First-principles data

Calculations on SiH4 adsorbed on amorphous SiO2 surface with an OH density of 4.1 nm⁻² (simulation cell cross-section 1.45 nm²) with transition-state theory on ωB97M-V//r2SCAN+rVV10 (remark: not checked against measurements; one patch of a glass that a learned potential made; the slab has a lower form) yield an Arrhenius activation energy of molecular desorption at 250 °C of 0.26 eV, a log10 of the molecular desorption rate constant in s⁻¹ at 150 °C of 11.1, a log10 of the molecular desorption rate constant in s⁻¹ at 250 °C of 11.7, a log10 of the molecular desorption rate constant in s⁻¹ at 350 °C of 12.0 and a log10 of the molecular desorption rate constant in s⁻¹ at 450 °C of 12.3.
Calculations on an O atom (bonded to 2 In, 1 Ga and 1 Zn; 3.21 Å from the defect) at an O vacancy (charge +2; the missing O was bonded to 2 In, 1 Ga and 1 Zn; nearest metals Zn at 2.0 Å, In at 2.4 Å, Ga at 2.6 Å, In at 2.8 Å and Zn at 3.2 Å) in a-InGaZnO4 model prepared by cooling at 3 K/ps with LAK on r2SCAN geometries (remark: such values missed their lab check; a learned potential made the glass) yield a ¹⁷O quadrupolar coupling constant C_Q of -3.92 MHz.
Calculations on the reaction Hf-O + HF → Hf-F + H-O of one molecule with one Hf-O bond in HfO2 glass (local geometry of one site picked for low-energy transition and final states: 1.92 Å bond from the attacked Hf (7 O ligands) to the leaving O (bound to 2 Hf, 113° apart)) with r2SCAN on r2SCAN+rVV10 geometries (remark: the same calculation in r2SCAN+rVV10 missed its lab check on reaction energies; a learned potential made the glass; other bonds change too; the search is unsure in glasses with a metal; the molecule falls apart with no barrier; the attacked bond doesn't fully break) yield a reaction energy ΔE referenced to the isolated molecule and the bare glass, negative if favorable of -1.51 eV.